Simulation summary

When CsReCl6 (space group R-3) is calculated with rev-vdW-DF2, the net magnetization is 0.25 μ_B/atom.
When Tl2MnSnS4 (space group No. 121) is calculated with LDA, the net magnetization is 0.00 μ_B/atom.
We ran HSE03 on Mg2OsRuO8 (space group No. 3) and found that its net magnetization is 0.17 μ_B/atom.
When MnSnAl (space group P42/mmc) (on the lattice of MnGaAl) is calculated with PBEsol, the net magnetization is 0.42 μ_B/atom.
We ran SCAN+rVV10 on CoO (space group No. 36) and found that its net magnetization is 0.00 μ_B/atom.
When MnCd3Se4 (space group P-42m) is calculated with HSE06, the net magnetization is 0.00 μ_B/atom.
We ran HISS on Cu3AlNi2 (space group P3m1) (on the lattice of Ru3AlNi2) and found that its net magnetization is 0.24 μ_B/atom.
We ran WC on MnMoN2 (space group No. 194) (remark: not the ground state) and found that its net magnetization is 1.23 μ_B/atom.